Measurements on unstrained Ta2O5 (phase not stated) find a band gap of 4.2 eV (300 K). At the HSE06@PBE level, Ta2O5 [Cmmm] (biaxial ε_∥ = -0.8%, (001) plane) shows a theoretical energy band gap of 4.0 eV.

According to DFT (PBE), BaPbZrHfO6 [Pmmm] has a theoretical energy band gap of 3.5 eV.